First-principles data

LDA gives Pb substituting for Tl in a sheet of CaTlI3 (1 in 6) (remark: doubtful: it includes the strain energy of another functional's geometry) a ΔE_sub of 1.51 eV. PBEsol predicts that the (010) facet of double perovskite RhLa2MgO6 (slab thickness = 11.2 Å) has a specific surface energy of 1.38 J/m^2. HSE06 gives the (110) facet of Zn2Mg3Sr4 [C2/m] (slab thickness = 17.0 Å) an electron work function of 2.60 eV. WC predicts that the (100) facet of Al2In3P4As [C2] (slab thickness = 18.2 Å) (remark: doubtful: it includes the strain energy of another functional's geometry) has a specific surface energy of 1.35 J/m^2. r²SCAN+rVV10 predicts that a substitutional Al impurity at the Si site (Al_Si) (next to 3 Ge, 3 Mo, 2 Si and 2 Ta) in Mo3TaGe4Si4 [Pm] (sublattice concentration 1/8) has a ΔE_sub of 0.66 eV. r2SCAN gives the (110) facet of SnCu2Sc2 [Cmmm] (slab thickness = 15.8 Å) a specific surface energy of 1.55 J/m^2. PBEsol gives a free-standing 2D crystal of PtSn2S5Se [Cm] (2L) a calculated smallest direct gap of 1.398 eV. rev-vdW-DF2 predicts that CaPS3 [C2/m] has a calculated smallest direct gap of 2.516 eV. PBEsol gives the (010) facet of Rh6MnCr5 [Cmmm] (slab thickness = 5.6 Å) (remark: not the ground state; doubtful) an electron work function of 4.77 eV. HSE06 predicts that La16Sb4Se11S [Fmm2] has a density of states N(E) averaged over approximately EF ± 0.4 eV of 0.461 states/eV per atom. optPBE-vdW gives the (001) facet of Cr3V [Cmcm] (slab thickness = 6.0 Å) an electron work function of 4.97 eV. HSE06 gives the (001) facet of beryllium diphosphide (BeP2) [P41212] (slab thickness = 4.2 Å) a mean nearest-neighbor separation of 2.114 Å, a slab thickness between the outermost nuclei of 2.775 Å and a minimum interatomic distance of 2.107 Å.